DFT results

Task: estimate the rev-vdW-DF2 result for the band of the C-C stretch of CH3 bonded to C (mixed with the rock of CH3 bonded to C; the higher in wavenumber of 2 such; one mode per cell) at the reacting site after the step Si-H* + Hf(NEtMe)4 → Si-NEtMe* + HfH(NEtMe)3 on H-terminated Si(100)-(2×1) (one H per dimer atom) (1.2 nm² cell) (remark: the product may have lower forms).
Answer: harmonic normal-mode frequency 1050 cm⁻¹

Q: What does PBEsol + Landauer transport give for cobalt at a coherent Σ3 (111)[1-10] twin boundary in face-centered cubic iridium (substituting for Ir, 3.12 solute atoms per nm²) (remark: the same calculation in r2SCAN missed its lab check on pure metals' clean boundaries; what a magnetic solute adds depends strongly on the functional; may not be converged)?
A: The spin-up specific resistance is 0.508 fΩ m² and the spin-down channel area-specific resistance is 0.289 fΩ m².

Q: What does GGA-PBEsol give for Sr-doped antipolar orthorhombic Pbca Hf0.5Zr0.5O2 with 3.12% Sr on the cation sites and 1.56% charge-compensating O vacancies on the O sites (clamped to the polar phase's (001) plane at +1% biaxial strain, in its own lowest orientation, one quasi-random Zr16Hf15SrO63 cell) (remark: not checked against measurements)?
A: The short lattice constant of the pseudocubic cell is 4.987 angstrom, the pseudocubic lattice parameter bpc, with apc ≤ bpc ≤ cpc is 5.090 angstrom and the longest cell edge in the pseudocubic setting is 5.305 angstrom.

Task: estimate the r2SCAN+rVV10//rev-vdW-DF2 result for Al(CH3CH(CH2)CH3)3I adsorbed on Al/Cu-terminated η2-CuAl(001) (axes b < c < a) (remark: the same calculation in rev-vdW-DF2 missed its lab check).
Answer: E_form using solid Al and CH4, HI and H2 gases as references 5.45 eV